Relaxed structures from a DFT study of a Ga vacancy near the interface of SiO2 on the polar faces of GaN

They can include metastable forms and reference structures, such as a clean host or a free molecule. Learned potentials proposed many of the starting structures, and made any amorphous part.

A periodic cell (Ga78H6N75O73Si33, charge +4, net moment 1 μB), relaxed in r2SCAN:
265
Lattice="11.4786 0 0 -0.4415 11.4701 0 0.483 -0.349 25.1699" pbc="T T T"
N 2.302 8.834 0.392
N 8.474 7.209 0.508
N 5.413 8.024 0.64
N 4.595 11.113 0.553
N 9.398 4.183 0.683
N 3.25 5.72 0.689
N 0.136 6.458 0.684
N 1.871 0.432 0.837
N 7.206 1.937 0.84
N 1.024 3.448 0.826
N 6.29 4.942 0.754
N 10.706 9.546 0.813
N 7.718 10.358 0.815
N 10.315 1.176 0.875
N 4.12 2.717 0.894
Ga 1.892 7.05 1.224
Ga 10.279 7.72 1.23
Ga 4.068 9.355 1.175
Ga 6.758 0.125 1.336
Ga 3.711 0.877 1.292
Ga 11.147 4.722 1.34
Ga 8.069 5.445 1.293
Ga 7.204 8.559 1.302
Ga 1.025 10.065 1.306
Ga 8.988 2.424 1.405
Ga 5.891 3.2 1.444
Ga 2.773 3.98 1.407
Ga 5 6.236 1.37
Ga 0.559 1.69 1.48
Ga 9.455 10.882 1.461
N 1.92 7.036 3.209
N 10.272 7.762 3.229
N 4.103 9.312 3.176
N 6.766 0.123 3.302
N 3.69 0.886 3.282
N 2.788 3.966 3.339
N 11.17 4.708 3.302
N 8.088 5.488 3.265
N 5.002 6.256 3.293
N 7.206 8.531 3.26
N 1.039 10.057 3.262
N 0.595 1.665 3.403
N 8.97 2.424 3.361
N 5.888 3.188 3.371
N 9.432 10.838 3.388
Ga 1.93 0.368 3.926
Ga 4.11 2.668 3.947
Ga 9.405 4.214 3.932
Ga 6.325 4.983 3.932
Ga 3.229 5.762 3.907
Ga 0.15 6.508 3.857
Ga 8.527 7.26 3.907
Ga 5.423 8.05 3.88
Ga 2.366 8.803 3.892
Ga 10.758 9.538 3.902
Ga 7.651 10.322 3.923
Ga 4.558 11.077 3.902
Ga 10.303 1.155 3.996
Ga 7.207 1.899 3.964
Ga 1.024 3.456 3.966
N 0.167 6.503 5.842
N 1.921 0.368 5.897
N 7.208 1.905 5.918
N 4.113 2.677 5.91
N 1.029 3.443 5.91
N 9.403 4.204 5.896
N 6.319 4.978 5.888
N 3.255 5.752 5.856
N 8.53 7.262 5.912
N 5.439 8.033 5.855
N 2.372 8.811 5.863
N 10.772 9.554 5.864
N 7.666 10.322 5.895
N 4.575 11.076 5.873
N 10.315 1.137 5.958
Ga 10.336 7.787 6.439
Ga 6.775 0.119 6.515
Ga 3.687 0.876 6.494
Ga 0.618 1.654 6.53
Ga 8.975 2.411 6.523
Ga 5.886 3.192 6.513
Ga 2.793 3.983 6.494
Ga 11.178 4.718 6.473
Ga 8.07 5.451 6.489
Ga 5.005 6.254 6.525
Ga 1.945 7.023 6.472
Ga 7.179 8.561 6.479
Ga 4.135 9.303 6.519
Ga 1.04 10.064 6.526
Ga 9.446 10.8 6.523
N 2.778 4.006 8.446
N 11.161 4.71 8.426
N 1.964 7.029 8.42
N 10.317 7.792 8.439
N 6.8 0.111 8.489
N 3.694 0.878 8.462
N 0.636 1.656 8.527
N 8.979 2.4 8.485
N 5.893 3.199 8.479
N 8.062 5.464 8.527
N 5.024 6.235 8.494
N 7.208 8.554 8.498
N 4.17 9.298 8.486
N 1.029 10.063 8.524
N 9.474 10.771 8.505
Ga 8.542 7.268 8.712
Ga 10.317 1.109 9.044
Ga 4.086 2.705 9
Ga 0.184 6.504 8.95
Ga 1.962 0.361 9.118
Ga 7.2 1.908 9.094
Ga 1.034 3.489 9.067
Ga 9.416 4.186 9.073
Ga 3.26 5.756 9.146
Ga 2.39 8.801 9.073
Ga 7.7 10.326 9.105
Ga 4.587 11.094 9.071
Ga 6.282 4.96 9.19
Ga 5.472 7.985 9.211
Ga 10.777 9.508 9.227
N 0.25 6.489 10.81
N 4.007 2.732 10.895
N 10.371 1.077 10.997
N 9.405 4.149 11.035
N 2.419 8.854 11.037
O 7.813 10.542 10.992
N 7.182 1.909 11.061
N 0.968 3.507 11.09
N 3.262 5.742 11.131
N 5.456 7.959 11.12
N 4.597 11.115 11.081
N 1.994 0.413 11.229
N 6.219 4.901 11.236
N 10.826 9.45 11.29
Ga 0.612 1.694 11.395
Ga 4.237 9.277 11.428
Ga 11.13 4.842 11.541
Ga 3.799 1.007 11.649
Ga 9.011 2.299 11.61
Ga 5.729 3.047 11.646
Ga 1.983 7.047 11.577
Ga 6.823 0.108 11.67
Ga 2.766 3.982 11.774
Ga 9.526 10.804 11.813
Ga 7.947 4.959 11.904
Ga 1.165 10.085 11.858
Ga 4.983 6.326 11.956
Ga 11.031 7.683 12.118
H 1.138 7.501 12.968
N 8.339 8.277 13.043
O 10.684 6.011 13.068
O 4.935 2.016 13.158
H 2.727 3.808 13.293
O 8.978 2.205 13.399
O 6.361 11.161 13.409
O 8.235 5.396 13.569
N 7.415 8.453 13.6
O 1.329 9.789 13.634
O 9.615 11.216 13.566
O 4.827 6.383 13.784
Si 9.669 5.586 14.293
Si 9.559 1.055 14.375
Si 4.988 2.444 14.731
O 6.136 3.576 14.848
O 3.05 8.021 14.794
Si 6.951 -0.021 14.943
Si 2.209 9.412 14.917
O 10.185 4.262 15.001
O 3.316 10.63 15.027
Si 3.93 6.664 15.101
O 10.716 1.694 15.303
O 2.881 5.411 15.273
O 9.656 6.846 15.295
O 8.329 0.614 15.371
O 3.587 2.817 15.398
O 5.563 1.022 15.49
O 1.043 3.487 15.7
Si 10.956 3.172 15.929
O 5.846 10.281 15.853
Si 2.553 3.982 15.96
O 7.418 5.792 15.998
Si 4.411 10.995 16.12
Si 6.799 4.289 16.176
O 1.365 9.42 16.266
O 4.758 6.822 16.526
Si 8.536 6.9 16.471
O 7.887 3.248 16.726
O 8.105 8.45 16.651
O 10.359 9.859 16.873
O 5.578 4.453 17.222
O 10.357 3.238 17.446
O 2.696 4.089 17.536
Si 0.357 9.559 17.505
Si 8.898 9.577 17.528
O 3.899 10.991 17.599
O 7.946 10.862 17.724
Si 5.262 5.938 17.837
O 9.144 6.419 17.881
Si 8.832 3.128 18.057
O 0.392 8.159 18.319
O 0.833 10.775 18.481
O 6.626 6.373 18.646
O 8.56 1.74 18.819
Si 2.735 4.897 18.924
O 4.075 5.819 18.92
Si 7.923 0.27 19.018
O 9.253 9.108 19.036
Si 4.764 -0.074 19.137
O 6.32 0.31 19.093
O 8.384 4.302 19.088
O 1.45 5.847 19.122
Si 8.152 5.911 19.073
O 3.937 1.282 19.403
Si 0.94 7.309 19.582
Si 1.071 -0.139 20.001
O 2.789 3.725 20.018
O 3.962 10.12 20.072
O 1.46 1.429 20.153
O 2.205 8.095 20.22
Si 2.907 2.154 20.306
Si 9.325 10.048 20.368
O 8.023 11.008 20.365
O 10.579 11.062 20.418
O 8.59 6.555 20.481
O 11.218 7.095 20.661
Si 2.772 9.419 20.946
O 1.593 10.53 21.03
Si 9.76 7.329 21.3
O 9.435 8.908 21.492
O 3.576 2.135 21.779
O 5.449 0.134 22.249
O 3.186 9.001 22.473
Si 4.616 1.413 22.723
O 9.704 6.75 22.842
O 5.68 8.94 23.327
O 5.838 2.308 23.383
O 1.151 7.557 23.45
O 4.989 4.349 23.532
O 11.135 4.502 23.505
O 2.375 4.939 23.538
O 9.738 2.197 23.625
O 8.467 4.463 23.567
O 1.109 1.17 23.709
O 6.99 6.503 23.651
O 4.348 6.799 23.707
Ga 5.576 10.682 23.73
O 7.76 -0.267 23.769
O 8.237 8.604 23.821
Si 2.23 8.68 23.764
O 9.889 10.619 23.788
O 3.693 0.794 23.929
Ga 0.807 5.823 23.888
Si 8.575 7.043 23.947
O 1.474 10.125 23.885
Si 9.842 3.738 24.029
Ga 6.732 4.464 23.985
Si 5.736 7.56 24.047
Ga 10.838 0.862 24.066
Si 3.805 5.309 24.076
Si 8.423 10.151 24.212
Si 2.232 0.191 24.255
H 7.716 1.557 24.985
H 4.678 2.413 25.05
H 1.508 3.043 24.972
H 11.144 9.322 24.966

A periodic cell (Ga78H6N75O73Si33, charge +2, net moment 1 μB), relaxed in r2SCAN:
265
Lattice="11.4786 0 0 -0.4415 11.4701 0 0.483 -0.349 25.1699" pbc="T T T"
N 2.294 8.842 0.413
N 8.451 7.196 0.494
N 5.409 8.015 0.644
N 4.595 11.107 0.561
N 9.381 4.173 0.672
N 6.25 4.877 0.721
N 3.228 5.728 0.675
N 0.116 6.467 0.686
N 1.874 0.442 0.842
N 1.012 3.457 0.821
N 10.701 9.55 0.804
N 7.719 10.355 0.816
N 10.317 1.18 0.88
N 7.199 1.92 0.868
N 4.111 2.717 0.945
Ga 8.017 5.422 1.235
Ga 1.882 7.051 1.22
Ga 10.251 7.722 1.216
Ga 4.071 9.346 1.173
Ga 6.753 0.108 1.344
Ga 3.716 0.873 1.298
Ga 11.123 4.726 1.325
Ga 5.001 6.204 1.325
Ga 7.194 8.549 1.288
Ga 1.02 10.074 1.298
Ga 8.978 2.421 1.401
Ga 2.765 3.992 1.396
Ga 0.562 1.696 1.477
Ga 5.884 3.179 1.492
Ga 9.452 10.883 1.461
N 8.07 5.481 3.232
N 1.908 7.034 3.208
N 10.259 7.763 3.217
N 7.198 8.527 3.249
N 4.099 9.306 3.182
N 6.76 0.111 3.316
N 3.684 0.877 3.296
N 2.775 3.966 3.337
N 11.155 4.708 3.293
N 4.998 6.247 3.273
N 1.027 10.057 3.261
N 0.589 1.666 3.402
N 8.961 2.422 3.363
N 5.881 3.177 3.411
N 9.424 10.836 3.392
Ga 0.134 6.51 3.848
Ga 1.922 0.365 3.925
Ga 4.094 2.663 3.95
Ga 9.384 4.221 3.923
Ga 6.323 4.985 3.931
Ga 3.228 5.761 3.892
Ga 8.514 7.249 3.888
Ga 5.421 8.04 3.874
Ga 2.359 8.801 3.882
Ga 10.748 9.53 3.902
Ga 7.643 10.305 3.929
Ga 4.551 11.067 3.909
Ga 10.296 1.157 3.99
Ga 7.203 1.886 3.974
Ga 1.011 3.461 3.959
N 3.252 5.749 5.843
N 0.153 6.505 5.834
N 1.91 0.364 5.898
N 7.203 1.895 5.926
N 4.103 2.671 5.913
N 1.018 3.442 5.905
N 9.389 4.214 5.893
N 6.324 4.98 5.89
N 8.524 7.257 5.875
N 5.445 8.032 5.857
N 2.369 8.809 5.851
N 10.761 9.547 5.867
N 7.655 10.304 5.902
N 4.564 11.069 5.883
N 10.306 1.143 5.952
Ga 6.767 0.107 6.516
Ga 3.677 0.871 6.496
Ga 0.61 1.653 6.527
Ga 8.966 2.421 6.518
Ga 5.881 3.194 6.504
Ga 2.785 3.982 6.485
Ga 11.167 4.72 6.466
Ga 8.071 5.481 6.519
Ga 5.003 6.253 6.518
Ga 1.937 7.019 6.451
Ga 10.303 7.775 6.454
Ga 7.198 8.529 6.514
Ga 4.13 9.29 6.524
Ga 1.036 10.054 6.517
Ga 9.432 10.804 6.509
N 2.771 3.997 8.432
N 11.161 4.711 8.422
N 1.971 7.02 8.389
N 10.317 7.787 8.434
N 6.784 0.105 8.49
N 3.679 0.871 8.467
N 0.627 1.652 8.528
N 8.967 2.41 8.477
N 5.882 3.198 8.47
N 8.065 5.476 8.53
N 5.026 6.238 8.477
N 7.231 8.528 8.524
N 4.153 9.285 8.495
N 1.032 10.055 8.511
N 9.451 10.792 8.484
Ga 0.208 6.506 8.934
Ga 10.299 1.123 9.039
Ga 4.078 2.702 8.993
Ga 8.571 7.259 9.008
Ga 1.947 0.347 9.121
Ga 7.189 1.908 9.084
Ga 1.03 3.489 9.066
Ga 9.412 4.195 9.071
Ga 3.263 5.754 9.134
Ga 2.37 8.768 9.098
Ga 7.684 10.315 9.096
Ga 4.571 11.081 9.069
Ga 6.282 4.963 9.176
Ga 5.476 7.981 9.213
Ga 10.763 9.534 9.165
N 0.271 6.512 10.806
N 4.002 2.713 10.889
N 10.339 1.113 10.99
N 7.165 1.91 11.047
N 9.411 4.167 11.032
O 7.78 10.551 10.983
N 0.967 3.503 11.094
N 3.263 5.724 11.064
N 5.435 7.962 11.123
N 2.369 8.791 11.058
N 4.567 11.096 11.083
N 1.952 0.366 11.245
N 6.222 4.911 11.217
N 10.749 9.477 11.208
Ga 0.596 1.685 11.39
Ga 4.18 9.251 11.423
Ga 11.145 4.859 11.544
Ga 3.763 0.986 11.623
Ga 8.979 2.344 11.61
Ga 5.73 3.063 11.635
Ga 10.436 7.601 11.62
Ga 6.79 0.115 11.655
Ga 1.958 6.979 11.743
Ga 2.777 3.995 11.752
Ga 7.976 5.122 11.822
Ga 9.489 10.837 11.779
Ga 4.947 6.314 11.927
Ga 1.096 9.989 11.867
O 10.628 6.112 12.99
O 4.945 2.038 13.153
H 1.713 6.867 13.248
N 8.239 8.472 13.23
H 2.75 3.837 13.276
O 8.925 2.209 13.399
O 6.362 11.19 13.402
O 8.214 5.426 13.542
O 9.631 11.247 13.536
O 1.338 9.672 13.633
N 7.255 8.452 13.704
O 4.807 6.379 13.77
Si 9.663 5.641 14.231
Si 9.55 1.07 14.352
Si 4.993 2.466 14.718
O 6.137 3.6 14.846
Si 6.948 -0.003 14.935
O 10.221 4.312 14.923
O 3.144 8.074 14.924
Si 2.223 9.409 14.937
O 3.284 10.682 15.028
Si 3.965 6.673 15.117
O 10.711 1.735 15.262
O 2.91 5.431 15.336
O 9.657 6.862 15.284
O 8.343 0.597 15.368
O 3.595 2.829 15.398
O 5.571 1.047 15.485
O 1.055 3.511 15.677
O 5.83 10.3 15.839
Si 10.96 3.218 15.872
Si 2.565 3.99 15.973
O 7.434 5.793 16.005
Si 4.4 11.026 16.112
Si 6.813 4.293 16.169
O 1.383 9.456 16.292
O 4.827 6.802 16.53
Si 8.555 6.903 16.466
O 7.906 3.243 16.7
O 8.131 8.454 16.67
O 10.388 9.879 16.896
O 5.613 4.43 17.244
O 10.367 3.277 17.396
Si 0.387 9.592 17.538
Si 8.927 9.583 17.54
O 2.689 4.044 17.556
O 3.923 11.034 17.602
O 7.964 10.86 17.728
Si 5.288 5.919 17.845
O 9.167 6.417 17.873
Si 8.855 3.134 18.027
O 0.426 8.192 18.357
O 0.855 10.822 18.505
O 6.646 6.362 18.659
O 8.595 1.742 18.792
Si 2.746 4.87 18.936
O 4.085 5.796 18.909
Si 7.956 0.274 19.022
O 9.29 9.127 19.049
O 6.355 0.301 19.109
O 8.409 4.3 19.07
O 1.461 5.833 19.111
Si 8.178 5.91 19.068
Si 4.794 -0.077 19.156
O 3.98 1.276 19.447
Si 0.97 7.298 19.597
O 2.811 3.717 20.046
O 3.981 10.082 20.034
Si 1.126 -0.13 20.05
O 2.259 8.047 20.223
O 1.566 1.413 20.299
Si 3.017 2.165 20.411
Si 9.375 10.064 20.384
O 8.073 11.027 20.368
O 10.621 11.089 20.442
O 8.622 6.567 20.461
O 11.246 7.079 20.675
Si 2.817 9.382 20.947
O 1.612 10.458 21.032
Si 9.782 7.323 21.312
O 9.489 8.911 21.492
O 3.803 2.241 21.815
O 5.356 0.09 22.262
O 3.22 8.956 22.462
Si 4.793 1.481 22.826
O 9.671 6.723 22.832
O 5.726 8.955 23.344
O 4.945 4.499 23.444
O 11.073 4.551 23.506
O 2.335 5.019 23.523
O 1.121 7.614 23.476
O 6.007 2.238 23.596
O 9.771 2.202 23.593
O 8.367 4.397 23.604
O 6.97 6.552 23.622
O 1.135 1.176 23.707
Ga 5.596 10.699 23.704
O 7.785 -0.261 23.763
O 4.262 6.919 23.767
O 8.312 8.62 23.815
Si 2.269 8.681 23.77
O 9.911 10.638 23.794
Ga 6.606 4.007 23.94
Ga 0.764 5.865 23.889
Si 8.522 7.034 23.927
O 1.582 10.164 23.871
O 3.724 0.923 23.98
Si 9.793 3.744 24.013
Si 3.783 5.379 24.042
Si 5.731 7.559 24.038
Ga 10.864 0.878 24.071
Si 8.443 10.159 24.213
Si 2.295 0.236 24.253
H 7.654 1.542 25.011
H 1.501 3.048 24.967
H 11.136 9.327 24.957
H 4.703 2.402 25.101

A periodic cell (Ga78H6N75O73Si33, charge +2, net moment 1 μB), relaxed in r2SCAN:
265
Lattice="11.4786 0 0 -0.4415 11.4701 0 0.483 -0.349 25.1699" pbc="T T T"
N 2.286 8.857 0.424
N 8.445 7.21 0.503
N 4.589 11.123 0.572
N 9.375 4.189 0.686
N 6.243 4.892 0.731
N 3.218 5.743 0.689
N 0.109 6.482 0.7
N 5.402 8.03 0.657
N 1.005 3.473 0.837
N 10.696 9.566 0.817
N 7.715 10.369 0.827
N 1.869 0.459 0.854
N 10.312 1.195 0.893
N 7.194 1.935 0.877
N 4.104 2.734 0.955
Ga 8.01 5.438 1.247
Ga 1.873 7.067 1.235
Ga 10.244 7.738 1.23
Ga 4.064 9.362 1.183
Ga 3.711 0.889 1.31
Ga 11.117 4.742 1.341
Ga 4.992 6.218 1.336
Ga 7.189 8.563 1.299
Ga 1.014 10.091 1.311
Ga 6.748 0.124 1.353
Ga 8.973 2.436 1.414
Ga 2.758 4.008 1.411
Ga 0.556 1.712 1.492
Ga 5.878 3.193 1.501
Ga 9.448 10.898 1.473
N 8.065 5.497 3.245
N 1.899 7.052 3.223
N 10.252 7.781 3.231
N 4.091 9.324 3.192
N 6.756 0.128 3.324
N 3.678 0.894 3.308
N 11.149 4.727 3.309
N 4.989 6.262 3.283
N 7.193 8.543 3.26
N 1.02 10.074 3.275
N 0.584 1.684 3.417
N 8.958 2.439 3.376
N 5.875 3.191 3.419
N 2.768 3.983 3.352
N 9.421 10.853 3.404
Ga 1.916 0.382 3.939
Ga 9.38 4.237 3.937
Ga 6.315 4.999 3.938
Ga 3.219 5.78 3.907
Ga 0.126 6.529 3.868
Ga 8.509 7.264 3.904
Ga 5.413 8.055 3.878
Ga 2.352 8.818 3.896
Ga 10.742 9.546 3.919
Ga 7.64 10.323 3.937
Ga 4.547 11.084 3.917
Ga 10.292 1.174 4.006
Ga 7.199 1.903 3.985
Ga 4.089 2.681 3.961
Ga 1.004 3.48 3.976
N 1.906 0.384 5.912
N 7.201 1.914 5.937
N 4.097 2.689 5.925
N 1.009 3.465 5.925
N 9.388 4.23 5.906
N 6.313 4.994 5.894
N 3.241 5.769 5.86
N 0.143 6.529 5.856
N 8.518 7.273 5.892
N 5.434 8.047 5.858
N 2.361 8.826 5.867
N 10.757 9.563 5.886
N 7.656 10.328 5.909
N 4.563 11.087 5.891
N 10.304 1.16 5.97
Ga 6.768 0.126 6.525
Ga 3.675 0.888 6.504
Ga 0.606 1.674 6.543
Ga 8.965 2.439 6.534
Ga 5.877 3.209 6.515
Ga 2.779 4 6.497
Ga 11.16 4.747 6.492
Ga 8.06 5.488 6.527
Ga 4.998 6.268 6.522
Ga 1.926 7.039 6.475
Ga 10.294 7.796 6.485
Ga 7.185 8.554 6.508
Ga 4.125 9.308 6.528
Ga 1.032 10.074 6.533
Ga 9.433 10.821 6.527
N 2.767 4.015 8.444
N 1.954 7.043 8.418
N 6.791 0.124 8.5
N 3.683 0.886 8.473
N 0.629 1.678 8.548
N 8.97 2.431 8.495
N 5.881 3.206 8.482
N 11.155 4.749 8.454
N 8.048 5.482 8.521
N 5.019 6.249 8.482
N 10.287 7.812 8.476
N 7.204 8.562 8.499
N 4.152 9.306 8.498
N 1.034 10.077 8.529
N 9.462 10.809 8.508
Ga 4.076 2.717 9.003
Ga 0.184 6.548 8.984
Ga 8.52 7.276 8.965
Ga 1.953 0.374 9.13
Ga 10.302 1.145 9.059
Ga 7.194 1.923 9.101
Ga 1.025 3.519 9.083
Ga 9.402 4.222 9.091
Ga 3.257 5.771 9.138
Ga 2.377 8.796 9.11
Ga 7.69 10.331 9.099
Ga 4.578 11.1 9.076
Ga 6.273 4.97 9.19
Ga 5.467 7.996 9.204
Ga 10.773 9.55 9.202
N 3.998 2.722 10.895
N 0.264 6.566 10.861
N 10.354 1.145 11.013
O 7.819 10.548 10.992
N 7.18 1.912 11.07
N 0.962 3.545 11.108
N 9.396 4.21 11.052
N 3.273 5.733 11.07
N 8.233 7.131 11.088
N 5.443 7.956 11.116
N 2.407 8.827 11.071
N 4.593 11.113 11.086
N 6.18 4.879 11.24
N 10.847 9.558 11.25
N 1.984 0.422 11.266
Ga 0.61 1.725 11.403
Ga 4.223 9.271 11.43
Ga 3.794 1.006 11.647
Ga 8.991 2.378 11.635
Ga 5.724 3.051 11.64
Ga 11.132 4.899 11.575
Ga 6.824 0.109 11.669
Ga 2.012 7.003 11.734
Ga 2.78 4.006 11.76
Ga 9.524 10.869 11.799
Ga 7.918 5.107 11.866
Ga 4.955 6.312 11.936
Ga 10.768 7.753 11.936
Ga 1.171 10.072 11.875
N 8.739 7.649 12.013
O 10.713 6.084 13.091
O 4.939 2.005 13.158
H 1.714 6.935 13.238
H 2.768 3.84 13.283
O 8.942 2.2 13.421
O 6.362 11.097 13.398
O 8.268 5.264 13.589
O 1.3 9.622 13.637
O 9.633 11.232 13.564
O 4.795 6.403 13.78
Si 9.678 5.602 14.28
Si 9.542 1.053 14.38
Si 4.994 2.427 14.728
Si 6.942 -0.072 14.929
O 6.131 3.565 14.861
Si 2.191 9.381 14.95
O 10.259 4.321 15.037
O 3.09 8.034 14.961
O 3.266 10.643 15.018
Si 3.94 6.646 15.131
O 10.686 1.709 15.315
O 2.905 5.382 15.32
O 9.598 6.881 15.261
O 8.317 0.567 15.366
O 3.598 2.786 15.413
O 5.565 0.995 15.472
O 1.069 3.435 15.725
O 5.806 10.245 15.837
Si 10.969 3.18 15.939
Si 2.571 3.949 15.988
O 7.383 5.801 16
Si 4.383 10.99 16.105
Si 6.807 4.284 16.175
O 1.344 9.463 16.297
Si 8.503 6.916 16.449
O 4.79 6.772 16.549
O 7.925 3.261 16.708
O 8.085 8.466 16.67
O 10.354 9.875 16.905
O 5.609 4.408 17.257
O 10.377 3.231 17.463
Si 0.353 9.593 17.547
Si 8.889 9.583 17.545
O 2.709 4.039 17.567
O 3.9 11.02 17.594
O 7.933 10.866 17.737
O 9.132 6.421 17.85
Si 5.274 5.895 17.861
Si 8.846 3.129 18.055
O 0.403 8.194 18.367
O 0.824 10.826 18.51
O 6.629 6.355 18.667
O 8.547 1.745 18.817
Si 2.733 4.864 18.948
O 4.082 5.775 18.938
Si 7.918 0.272 19.035
Si 4.757 -0.079 19.149
O 6.318 0.295 19.114
O 8.407 4.306 19.086
O 1.449 5.832 19.099
Si 8.167 5.915 19.064
O 9.251 9.124 19.053
O 3.941 1.275 19.432
Si 0.956 7.292 19.599
O 3.94 10.088 20.037
Si 1.093 -0.136 20.059
O 2.767 3.71 20.058
O 2.248 8.033 20.226
O 1.544 1.4 20.324
Si 2.991 2.158 20.416
Si 9.343 10.062 20.387
O 8.035 11.019 20.379
O 10.582 11.096 20.437
O 8.614 6.576 20.454
O 11.236 7.072 20.682
Si 2.788 9.375 20.952
O 1.564 10.431 21.036
Si 9.771 7.325 21.314
O 9.481 8.913 21.495
O 3.799 2.24 21.808
O 5.346 0.096 22.274
O 3.201 8.959 22.466
Si 4.787 1.491 22.831
O 9.655 6.729 22.835
O 5.715 8.968 23.355
O 4.932 4.508 23.46
O 11.064 4.566 23.519
O 2.325 5.037 23.535
O 1.103 7.633 23.494
O 9.764 2.216 23.607
O 6.002 2.252 23.596
O 8.358 4.409 23.617
O 6.961 6.565 23.634
O 1.128 1.193 23.72
Ga 5.591 10.712 23.716
O 7.78 -0.248 23.774
O 4.255 6.931 23.78
O 8.306 8.634 23.823
Si 2.257 8.695 23.781
O 9.906 10.652 23.805
Ga 6.597 4.019 23.949
Ga 0.754 5.881 23.903
Si 8.514 7.047 23.936
O 1.58 10.183 23.881
O 3.717 0.945 23.989
Si 9.785 3.758 24.026
Ga 10.857 0.892 24.084
Si 3.773 5.393 24.056
Si 5.723 7.572 24.051
Si 8.438 10.172 24.224
Si 2.289 0.255 24.265
H 7.653 1.558 25.02
H 1.494 3.065 24.983
H 11.131 9.341 24.97
H 4.689 2.418 25.111
